Calculated properties

[rev-vdW-DF2] CH₃CH(CH₃)NC(CH₃)NC(CH)CH₃ adsorbate on the Al/Ni-terminated NiAl(110) facet: q_ads (Bader) = -1.75 e, ΔΦ_ads at an area of 1.64 nm² per adsorbate = -0.94 eV, highest harmonic wavenumber of the adsorbate = 3094 cm-1
[harmonic transition-state theory on RPBE//rev-vdW-DF2] the reaction Al(CH3CH(CH2)CH3)Br* → Al(CH3CH(CH2)CH3)* + Br* on Al-terminated Al3Ti(110): log10 k_fwd (s⁻¹) at 200 °C = 10.2, log10 k_fwd (s⁻¹) at 300 °C = 10.6, log10 k_fwd (s⁻¹) at 400 °C = 10.9, log10 of the reverse rate coefficient in s⁻¹ per surface site at 300 °C, for unit coverages of the reacting species = 11.6
[r2SCAN+rVV10] polar orthorhombic (space group No. 29) HfO₂ co-substituted with La (3.12% of cation sites) and Al (3.12% of cation sites) plus compensating O-site vacancies (1.56% of O sites), no applied stress, one quasirandom Hf₃₀LaAlO₆₃ supercell, lowest-energy route found for polarity inversion of 32 f.u., path unconstrained (remark: not checked against measurements): ferroelectric switching barrier = 38.6 meV per formula unit
[r2SCAN+rVV10] hexagonal carbon (P6₃/mmc, hexagonal), mode I cleavage on (0001), graphite-type, cleavage between atomic planes with spacing d = 3.33 Å: longitudinal elastic constant normal to the plane = 42 GPa